Compound	Space group	Case	Method	Ionization energy [eV]
MgSnF4	P-1	(111) surface, ending in SnF over F, from the bulk band edges	r2SCAN	6.03